crystal	system	method	remark	result
gaseous AsCl2(NHMe)	name: dichloro(methylamino)arsine	r2SCAN-D4//ωB97X-D3(BJ)	not checked against measurements	vertical ionization energy 9.45 eV; adiabatic electron affinity 1.51 eV; anion vertical detachment energy 2.82 eV
gaseous POF2	name: difluorooxophosphorus	CCSD(T)//ωB97X-D3(BJ)	not checked against measurements	vertical ionization energy 11.28 eV; adiabatic ionization energy 9.98 eV; vertical electron affinity 2.45 eV; adiabatic electron affinity 3.28 eV; anion vertical detachment energy 3.98 eV
gaseous Ir(hfac)(CO)2	name: dicarbonyl(hexafluoroacetylacetonato)iridium	B2GP-PLYP-D3(BJ)//ωB97X-D3(BJ)	not checked against measurements	vertical ionization energy 9.25 eV; adiabatic ionization energy 9.08 eV; vertical electron affinity 1.58 eV; adiabatic electron affinity 2.05 eV; anion vertical detachment energy 2.30 eV
gaseous Rh(OH)2	name: dihydroxorhodium	B2GP-PLYP-D3(BJ)//ωB97X-D3(BJ)	not checked against measurements	vertical ionization energy 9.34 eV; vertical electron affinity 1.89 eV; adiabatic electron affinity 2.06 eV; anion vertical detachment energy 2.25 eV
gaseous WOBr3	name: tribromooxotungsten	CCSD(T)//ωB97X-D3(BJ)	not checked against measurements	vertical ionization energy 8.00 eV; adiabatic ionization energy 7.75 eV; vertical electron affinity 2.15 eV; adiabatic electron affinity 2.55 eV; anion vertical detachment energy 2.74 eV
gaseous VO(OH)	name: hydroxooxovanadium	ωB97M-V//ωB97X-D3(BJ)	not checked against measurements	vertical ionization energy 8.83 eV; adiabatic ionization energy 8.17 eV; vertical electron affinity 1.02 eV; adiabatic electron affinity 1.21 eV; anion vertical detachment energy 1.33 eV
gaseous Rh(O2CH)	name: (formato)rhodium	ωB97M-V//ωB97X-D3(BJ)	not checked against measurements	vertical ionization energy 8.93 eV; adiabatic ionization energy 8.37 eV; vertical electron affinity 0.79 eV
gaseous TeCl(OEt)	name: chloro(ethoxo)tellurium	r2SCAN-D4//ωB97X-D3(BJ)	not checked against measurements	vertical ionization energy 8.24 eV; adiabatic ionization energy 8.04 eV; vertical electron affinity 0.53 eV; adiabatic electron affinity 2.06 eV; anion vertical detachment energy 3.07 eV
gaseous TaCl4(acac)	name: (acetylacetonato)tetrachlorotantalum	r2SCAN-D4//ωB97X-D3(BJ)	not checked against measurements	vertical ionization energy 9.23 eV; adiabatic ionization energy 8.84 eV; vertical electron affinity 2.04 eV; adiabatic electron affinity 2.38 eV; anion vertical detachment energy 2.65 eV
gaseous HfO	name: hafnium monoxide	ωB97M-V//ωB97X-D3(BJ)	not checked against measurements	vertical ionization energy 8.03 eV
gaseous B(SH)2	name: bis(sulfanyl)boron	CCSD(T)//ωB97X-D3(BJ)	not checked against measurements	vertical ionization energy 8.03 eV; adiabatic ionization energy 6.95 eV; vertical electron affinity 0.55 eV; adiabatic electron affinity 1.18 eV; anion vertical detachment energy 1.61 eV
gaseous Sb(vinyl)	name: vinylantimony	PBE0-D3(BJ)//ωB97X-D3(BJ)	not checked against measurements	vertical ionization energy 7.88 eV; adiabatic ionization energy 7.85 eV; vertical electron affinity 1.11 eV; adiabatic electron affinity 1.17 eV; anion vertical detachment energy 1.17 eV
gaseous GaMe2(NEt2)	name: (diethylamido)dimethylgallium	r2SCAN-D4//ωB97X-D3(BJ)	this method's mean absolute error is over its lab check's limit	vertical ionization energy 7.50 eV
gaseous WOCl4(NHMe2)	name: tetrachloro(dimethylamine)oxotungsten	r2SCAN-D4//ωB97X-D3(BJ)	not checked against measurements	vertical ionization energy 9.90 eV; adiabatic ionization energy (the cation is in loosely held pieces) 8.46 eV; vertical electron affinity 2.76 eV; adiabatic electron affinity 3.04 eV; anion vertical detachment energy 3.21 eV
gaseous RhOI2	name: diiodooxorhodium	CCSD(T)//ωB97X-D3(BJ)	not checked against measurements	vertical ionization energy 9.06 eV; adiabatic ionization energy (the cation is rearranged) 9.53 eV; adiabatic electron affinity 3.40 eV
gaseous Mg(NEt2)(OH)	name: (diethylamido)(hydroxo)magnesium	PBE0-D3(BJ)//ωB97X-D3(BJ)	not checked against measurements	vertical ionization energy 7.26 eV; adiabatic ionization energy 7.04 eV; adiabatic electron affinity 0.36 eV; anion vertical detachment energy 1.09 eV
gaseous ZrCl4(SMe2)	name: tetrachloro(dimethyl sulfide)zirconium	r2SCAN-D4//ωB97X-D3(BJ)	not checked against measurements	vertical ionization energy 9.48 eV; adiabatic ionization energy (the cation is in loosely held pieces) 8.71 eV; vertical electron affinity 0.80 eV; adiabatic electron affinity 1.23 eV; anion vertical detachment energy 1.53 eV
gaseous Pt(PF3)	name: (trifluorophosphine)platinum	PBE0-D3(BJ)//ωB97X-D3(BJ)	not checked against measurements	vertical ionization energy 8.98 eV; adiabatic ionization energy 8.65 eV; vertical electron affinity 1.12 eV; adiabatic electron affinity 1.30 eV; anion vertical detachment energy 1.49 eV
gaseous FeF2(CO)	name: carbonyldifluoroiron	B2GP-PLYP-D3(BJ)//ωB97X-D3(BJ)	not checked against measurements	vertical ionization energy 10.16 eV; adiabatic ionization energy 9.92 eV; vertical electron affinity 0.41 eV; adiabatic electron affinity 1.28 eV; anion vertical detachment energy 2.21 eV
gaseous Cu(OAc)	name: (acetato)copper	ωB97M-V//ωB97X-D3(BJ)	not checked against measurements; the double hybrid and the other functionals disagree	vertical ionization energy 8.93 eV; adiabatic ionization energy 8.51 eV
gaseous ZrF3(NMe2)	name: (dimethylamido)trifluorozirconium	r2SCAN-D4//ωB97X-D3(BJ)	not checked against measurements	vertical ionization energy 8.87 eV; adiabatic ionization energy 8.27 eV; adiabatic electron affinity 0.25 eV; anion vertical detachment energy 1.46 eV
gaseous Mo(CO)2(PF3)	name: dicarbonyl(trifluorophosphine)molybdenum	PBE0-D3(BJ)//ωB97X-D3(BJ)	not checked against measurements	vertical ionization energy 8.41 eV; adiabatic ionization energy 8.06 eV; vertical electron affinity 1.33 eV; adiabatic electron affinity 1.43 eV; anion vertical detachment energy 1.51 eV
gaseous TiMeCl	name: chloro(methyl)titanium	B2GP-PLYP-D3(BJ)//ωB97X-D3(BJ)	not checked against measurements	vertical ionization energy 7.63 eV; adiabatic ionization energy 7.36 eV
gaseous ZnMe(NCO)	name: (isocyanato)(methyl)zinc	r2SCAN-D4//ωB97X-D3(BJ)	not checked against measurements; an electronic state is unsure	vertical ionization energy 10.14 eV
gaseous SnMeCl3	name: trichloro(methyl)tin	ωB97M-V//ωB97X-D3(BJ)	not checked against measurements	vertical ionization energy 11.25 eV; adiabatic ionization energy 10.46 eV; vertical electron affinity 0.25 eV; adiabatic electron affinity 1.74 eV; anion vertical detachment energy 3.17 eV
gaseous ZrF2(NMe2)	name: (dimethylamido)difluorozirconium	ωB97M-V//ωB97X-D3(BJ)	not checked against measurements	vertical ionization energy 6.80 eV; adiabatic ionization energy 6.66 eV; vertical electron affinity 0.49 eV; adiabatic electron affinity 0.57 eV; anion vertical detachment energy 0.59 eV
gaseous P(SiH3)2	name: bis(silyl)phosphorus	PBE0-D3(BJ)//ωB97X-D3(BJ)	not checked against measurements	vertical ionization energy 9.19 eV; adiabatic ionization energy (the cation is rearranged) 7.41 eV; vertical electron affinity 1.99 eV; adiabatic electron affinity 2.27 eV; anion vertical detachment energy 2.48 eV
gaseous Hf(SH)2	name: bis(sulfanyl)hafnium	PBE0-D3(BJ)//ωB97X-D3(BJ)	not checked against measurements	vertical ionization energy 7.46 eV; adiabatic ionization energy 6.95 eV; vertical electron affinity 1.13 eV; adiabatic electron affinity 1.20 eV; anion vertical detachment energy 1.30 eV
gaseous AlCl3(SMe2)	name: trichloro(dimethyl sulfide)aluminium	r2SCAN-D4//ωB97X-D3(BJ)	not checked against measurements	vertical ionization energy 9.92 eV; adiabatic ionization energy (the cation is in loosely held pieces) 9.25 eV; adiabatic electron affinity (the anion is in loosely held pieces) 1.25 eV; anion vertical detachment energy (the anion is in loosely held pieces) 4.66 eV
gaseous SbCl2Br	name: bromodichloroantimony	r2SCAN-D4//ωB97X-D3(BJ)	not checked against measurements	vertical ionization energy 10.11 eV; adiabatic ionization energy 9.93 eV; vertical electron affinity 0.58 eV; adiabatic electron affinity 1.99 eV; anion vertical detachment energy 3.50 eV
gaseous TeH(NEtMe)	name: (ethylmethylamido)hydridotellurium	r2SCAN-D4//ωB97X-D3(BJ)	not checked against measurements	vertical ionization energy 8.10 eV; adiabatic electron affinity (the anion is in loosely held pieces) 0.96 eV; anion vertical detachment energy (the anion is in loosely held pieces) 2.37 eV
gaseous ZnS	name: zinc monosulfide	B2GP-PLYP-D3(BJ)//ωB97X-D3(BJ)	not checked against measurements	vertical ionization energy 8.66 eV; adiabatic ionization energy 8.60 eV; vertical electron affinity 2.24 eV; anion vertical detachment energy 2.32 eV